NaAg3I4 in No. 215 by HSE06@PBE → calculated smallest direct gap 2.895 eV
AlB2N3 in No. 44, sheared by +2.25% between the [010] and [001] axes by mBJ → calculated smallest direct gap 4.732 eV